DFT results

CrRh3 (space group No. 221), Cd substitutional on Cr, 1/8 substitution | r²SCAN | average DOS within approximately ±0.4 eV of the Fermi level 0.959 states/eV per atom | spin polarisation near the Fermi level 22.14 % | total spin magnetic moment of the cell 11.36 μB | largest local spin magnetic moment μ_spin 2.858 μB
Nb3Te (space group Pm-3n) | LDA | average DOS within approximately ±0.4 eV of the Fermi level 0.498 states/eV per atom
Ir3Ge (space group No. 140) | r²SCAN | a-axis lattice constant 5.283 angstrom | c 8.183 angstrom
Mg4Zn2Cd2TeSSe6 (space group No. 8) | PBEsol0 (remark: doubtful: it includes the strain energy of another functional's geometry) | mixing energy relative to Mg2ZnCdSSe3 and Mg2ZnCdTeSe3 in the Cm structure 2.138 meV/atom
Ca2Al3GaB4O14 (space group No. 146) | PBEsol (remark: doubtful) | directional harmonic mean hole mass ⟨1/mh*⟩⁻¹ 5.777 m_0
Co5Pt2 (space group No. 12) | r²SCAN | formation enthalpy -0.1 eV/atom
SrCu2O3 (space group No. 59) | PBEsol | a-axis lattice constant 3.911 angstrom | lattice parameter b 11.43 angstrom | c 3.492 angstrom
Mg2CuTeO6 (space group No. 1) | PBEsol0 | computed largest gap near EF 4.237 eV | computed energy separation between the highest filled and lowest empty states 4.237 eV | largest local spin magnetic moment μ_spin 0.757 μB
La2RhSe (space group R-3m), Cl substituting for Se, 1 in 7 | HSE06 | average DOS within approximately ±0.4 eV of the Fermi level 0.462 states/eV per atom
SrGa5 (space group P6/mmm), (10-10) surface, 11.8 Å film | optPBE-vdW (remark: doubtful) | average DOS within approximately ±0.2 eV of the Fermi level 0.547 states/eV per atom
ZrSn2O6 (space group No. 162), neutral Sn vacancy defect, periodic cell with 27 atoms | PBEsol+SOC | total spin magnetic moment of the cell 3.999 μB | largest local spin magnetic moment μ_spin 0.405 μB | magnitude of the largest atomic orbital magnetic moment 0.002 μB
(101) K2OsO2Cl4 surface (space group No. 139), film thickness 21.7 Å | LDA | E_vac − E_CBM 4.5 eV